[derived from displacements and Berry phases for the dielectric response (r²SCAN+U)] NaFe₂Mo₃O₁₂ (P1̄, no. 2): mean wavenumber of the polar vibrational modes = 120 cm^-1
[derived from displacements and Berry phases for the dielectric response (r²SCAN+U)] Ni₂Co(PO₄)₂ (P2₁, no. 4): mean wavenumber of the polar vibrational modes = 306 cm^-1
[derived from displacements and Berry phases for the dielectric response (r²SCAN)] pyrochlore gadolinium stannate: mean wavenumber of the polar vibrational modes = 158 cm^-1
[derived from displacements and Berry phases for the dielectric response (r²SCAN)] MgMnTe₂ (I4̄2d, no. 122): mean wavenumber of the polar vibrational modes = 210 cm^-1
[derived from displacements and Berry phases for the dielectric response (r²SCAN+U)] lithium nickel orthosilicate (Pmn2₁, no. 31): mean wavenumber of the polar vibrational modes = 406 cm^-1
[derived from displacements and Berry phases for the dielectric response (r²SCAN+U)] Ba3Fe2WO9 (P63mc): mean wavenumber of the polar vibrational modes = 149 cm^-1
[derived from displacements and Berry phases for the dielectric response (r²SCAN+U)] ZnMnFe₄O₈ (F4̄3m, no. 216): mean wavenumber of the polar vibrational modes = 325 cm^-1
[derived from displacements and Berry phases for the dielectric response (r²SCAN)] YZr₅O₁₂ (P1, no. 1): mean wavenumber of the polar vibrational modes = 194 cm^-1
[derived from displacements and Berry phases for the dielectric response (r²SCAN+U)] Co-åkermanite (Ca₂CoSi₂O₇): mean wavenumber of the polar vibrational modes = 131 cm^-1
[derived from displacements and Berry phases for the dielectric response (r²SCAN+U)] CdNiP₂O₇ (C2, no. 5): mean wavenumber of the polar vibrational modes = 102 cm^-1